Simulation summary

isolated Bi adatom at a close-packed step edge of Au(100) by transition-state theory on PBEsol with r²SCAN+rVV10's prefactor (remark: the same calculation in r2SCAN+rVV10 missed its lab check on barriers; the prefactor is assumed, and may be tenfold off) → rate constant k(25 °C) per path for descent of the step by the exchange mechanism 0.0032 s⁻¹, rate constant k(100 °C) per path for descent of the step by the exchange mechanism 2.9 s⁻¹, rate constant k(250 °C) per path for descent of the step by the exchange mechanism 6700 s⁻¹, rate constant k(400 °C) per path for descent of the step by the exchange mechanism 490000 s⁻¹
the reaction RhCl(CO)2* → RhCl(CO)* + CO* on Si-terminated MnP-type RhSi(011) (axes b < a < c) precovered with 20.2 Rh per nm², 1.58 nm² cell by rev-vdW-DF2 (remark: this method missed its lab check on clean surfaces' barriers; the surface itself rearranges) → E_a,app (from the gas-phase reactant) -4.67 eV